Computed values

Formula	Space group	Theory	Result
RhAuZn₆	Fmmm	DFT (r2SCAN)	formation energy -0.20 eV per atom
Li₁₃P₄N₁₀Cl₃	Fm-3m	DFT (r2SCAN)	elastic constant (C11) 182 GPa; elastic constant (C12) 17.9 GPa; elastic constant (C44) 24.9 GPa
V12ZnSn3	Pmmm	DFT (r2SCAN)	formation energy -0.10 eV per atom
Sc₂ZrZn	P4/mmm	DFT (r2SCAN)	electrons per atom (filled shells, Sc 3d) 1.9; band centre from the Fermi level (filled shells, Sc 3d) -1.21 eV; electrons per atom (filled shells, Zr 4d) 3.3; band centre from the Fermi level (filled shells, Zr 4d) -1.05 eV; electrons per atom (filled shells, Zn 3d) 9.9; band centre from the Fermi level (filled shells, Zn 3d) -7.20 eV